DFT results

Compound, Theory, Result
CH3NHC adsorbed on the Ir (111) facet, rev-vdW-DF2, "d_min(C–Ir), adsorbate C to surface Ir 2.00 Å; maximum C-N bond length within the adsorbate 1.46 Å; d_N–H of the adsorbed species 1.02 Å; d_C–H of the adsorbed species 1.10 Å"
CH2CCCHCHCH on Al/Ir-terminated IrAl(110), rev-vdW-DF2, "d_min(C–Ir), adsorbate C to surface Ir 2.06 Å; d_min(C–Al), adsorbate C to surface Al 2.32 Å; longest intra-adsorbate C-C bond length 1.47 Å"
CHNH adsorbed on Si-terminated IrSi(011) (axes b < a < c), rev-vdW-DF2, "d_min(C–Ir), adsorbate C to surface Ir 1.99 Å; d_min(N–Si), adsorbate N to surface Si 1.83 Å; d_C–H of the adsorbed species 1.10 Å; d_C–N of the adsorbed species 1.32 Å; d_N–H of the adsorbed species 1.02 Å"